Calculated properties

[ωB97M-V//ωB97X-D3(BJ)] gas-phase reaction C6H5NH2 + Si(CH3)(OSiH3)3 → CH4 + Si(OSiH3)3(NHC6H5), second reactant: a molecular model of a methyl; surface modeled: a low-k organosilicate (remark: not checked against measurements): reaction enthalpy at 298 K = -70.7 kJ/mol, Gibbs energy of reaction at 100 °C and 1 bar = -56.1 kJ/mol, Gibbs energy of reaction at 200 °C and 1 bar = -51.2 kJ/mol, Gibbs energy of reaction at 300 °C and 1 bar = -46.0 kJ/mol, Gibbs energy of reaction at 400 °C and 1 bar = -40.7 kJ/mol
[CCSD(T)//ωB97X-D3(BJ)] reaction of IrH(CO)4 with N2H4 to form Ir(NH2NH)(CO)4 and H2 in the gas phase (remark: the same calculation in ωB97M-V missed its lab check on transition metals' reaction enthalpies; a species has a lower, rearranged form): reaction enthalpy at 298 K = 96.3 kJ/mol
[ωB97M(2)//PBE0-D3(BJ)] gas-phase reaction Mo(NtBu)2H(StBu) → Mo(NtBu)2 + tBuSH (remark: not checked against measurements; a ground state's spin is unsure): reaction enthalpy at 298 K = 307.4 kJ/mol
[ωB97M-V//ωB97X-D3(BJ)] the gas-phase oxidative addition Fe(CO)4 + H2 → FeH2(CO)4 (remark: this method missed its lab check on transition metals' reaction enthalpies): reaction enthalpy at 298 K = -89.1 kJ/mol, Gibbs energy of reaction at 100 °C and 1 bar = -34.3 kJ/mol, Gibbs energy of reaction at 200 °C and 1 bar = -19.5 kJ/mol, Gibbs energy of reaction at 300 °C and 1 bar = -4.5 kJ/mol, Gibbs energy of reaction at 400 °C and 1 bar = 10.6 kJ/mol
[RPBE//PBE0-D3(BJ)] the gas-phase reaction Al(CH3CH(CH2)CH3)2Br → Al(CH3CH(CH2)CH3)(CH3)Br + CH3CHCH2 (remark: not checked against measurements): reaction enthalpy at 298 K = 37.8 kJ/mol
[ωB97M-V//PBE0-D3(BJ)] gas-phase reaction Fe(hfac)3 + H2O → Fe(OH)(hfac)2 + Hhfac, hfac: hexafluoroacetylacetonato (remark: not checked against measurements; a ground state's spin is unsure): reaction enthalpy at 298 K = 76.1 kJ/mol, Gibbs energy of reaction at 298 K and 1 bar = 56 kJ/mol, Gibbs energy of reaction at 500 K and 1 bar = 39 kJ/mol, Gibbs energy of reaction at 700 K and 1 bar = 23 kJ/mol
[PW6B95-D3(BJ)//ωB97X-D3(BJ)] gas-phase reaction HfCpCl3 + B(OH)(OSiH3)2 → Hf(OB(OSiH3)2)CpCl2 + HCl, second reactant: a molecular model of boron's hydroxyl; surface modeled: silica (remark: not checked against measurements): reaction enthalpy at 298 K = 12.2 kJ/mol
[CCSD(T)//PBE0-D3(BJ)] gas-phase reaction AlH2(NiPr2) → AlH3 + iPrN=CMe2 (remark: not checked against measurements): reaction enthalpy at 298 K = 160.4 kJ/mol
[CCSD(T)//PBE0-D3(BJ)] gas-phase reaction Ir(CH2CHCHCH2)Cp → Ir(CH2CHCHCH)Cp + H (remark: not checked against measurements): reaction enthalpy at 298 K = 413.0 kJ/mol
[r²SCAN-D4//PBE0-D3(BJ)] gas-phase reaction VEt4 → VHEt3 + C2H4 (remark: not checked against measurements): reaction enthalpy at 298 K = 141.6 kJ/mol
[rev-vdW-DF2//PBE0-D3(BJ)] gas-phase reaction cyclo[CH2CH2CH2CH2CH2CH2CHCH] → cyclo[CH2CH2CH2CHCH2CH2CHCH] + H (remark: not checked against measurements): reaction enthalpy at 298 K = 378.2 kJ/mol
[ωB97M-V//PBE0-D3(BJ)] gas-phase reaction InH2(SiMe3) → InH + SiHMe3 (remark: not checked against measurements): reaction enthalpy at 298 K = 13.6 kJ/mol, Gibbs energy of reaction at 298 K and 1 bar = -19 kJ/mol, Gibbs energy of reaction at 500 K and 1 bar = -42 kJ/mol, Gibbs energy of reaction at 700 K and 1 bar = -64 kJ/mol
[PBE0-D3(BJ)//ωB97X-D3(BJ)] gas-phase reaction HCl + Si(OCH3)(OSiH3)3 → Si(OH)(OSiH3)3 + CH3Cl, second reactant: a molecular model of a methoxy group; surface modeled: silica (remark: not checked against measurements): reaction enthalpy at 298 K = -23.9 kJ/mol
[PW6B95-D3(BJ)//ωB97X-D3(BJ)] gas-phase silylation Ru(C2H5)Cp(CO)2 + SiHCl3 → Ru(SiCl3)Cp(CO)2 + C2H6 (remark: not checked against measurements): reaction enthalpy at 298 K = -165.6 kJ/mol
[ωB97M(2)//PBE0-D3(BJ)] the gas-phase reaction cyclo[C(CH2CH3)CH2CH2CH2CH] → cyclo[C(CH2CH3)CH2CH2CHCH] + H (remark: not checked against measurements): reaction enthalpy at 298 K = 355.1 kJ/mol
[r²SCAN-D4//PBE0-D3(BJ)] gas-phase reaction Zr(NEt2)4 + H2S → Zr(NEt2)3(SH) + HNEt2 (remark: not checked against measurements): reaction enthalpy at 298 K = -59.7 kJ/mol
[PBE0-D3(BJ)//ωB97X-D3(BJ)] the gas-phase ligand exchange TaI5 + Si2H6 → TaHI4 + SiH3SiH2I (remark: not checked against measurements): reaction enthalpy at 298 K = 16.7 kJ/mol
[CCSD(T)//ωB97X-D3(BJ)] the gas-phase reaction HF + Si(OSiH3)3 → H + SiF(OSiH3)3, second reactant: a molecular model of an E′ centre, which is a threefold Si with an unpaired electron; surface modeled: silica (remark: not checked against measurements): reaction enthalpy at 298 K = -123.1 kJ/mol
[ωB97M-V//ωB97X-D3(BJ)] gas-phase abstraction Pt(CH3)3Cp + H → Pt(CH2)(CH3)2Cp + H2 (remark: this method missed its lab check on transition metals' reaction enthalpies): reaction enthalpy at 298 K = -13.4 kJ/mol, Gibbs energy of reaction at 100 °C and 1 bar = -20.2 kJ/mol, Gibbs energy of reaction at 200 °C and 1 bar = -22.6 kJ/mol, Gibbs energy of reaction at 300 °C and 1 bar = -25.2 kJ/mol, Gibbs energy of reaction at 400 °C and 1 bar = -27.9 kJ/mol
[PBE0-D3(BJ)] gas-phase reaction Se(OiPr)2 → SeH(OiPr) + Me2CO (remark: not checked against measurements): reaction enthalpy at 298 K = 8.9 kJ/mol, reaction entropy at 298 K and 1 bar = 199 J/(mol K)
[ωB97M-V//PBE0-D3(BJ)] gas-phase reaction SnMe3(NHtBu) → SnMe3(NH2) + Me2C=CH2 (remark: not checked against measurements): reaction enthalpy at 298 K = 64.3 kJ/mol, Gibbs energy of reaction at 298 K and 1 bar = 7 kJ/mol, Gibbs energy of reaction at 500 K and 1 bar = -33 kJ/mol, Gibbs energy of reaction at 700 K and 1 bar = -73 kJ/mol
[ωB97M(2)//PBE0-D3(BJ)] gas-phase reaction SbH2Cl → SbH + HCl (remark: not checked against measurements): reaction enthalpy at 298 K = 146.2 kJ/mol
[CCSD(T)//ωB97X-D3(BJ)] the gas-phase oxygen transfer RhCl(CO)2 + N2O → RhOCl(CO)2 + N2 (remark: the same calculation in ωB97M-V missed its lab check on transition metals' reaction enthalpies; a large T1 diagnostic): reaction enthalpy at 298 K = -69.3 kJ/mol
[ωB97M(2)//PBE0-D3(BJ)] gas-phase reaction Rh(hfac)3 + H2 → RhH(hfac)2 + Hhfac, hfac: hexafluoroacetylacetonato (remark: not checked against measurements): reaction enthalpy at 298 K = 80.1 kJ/mol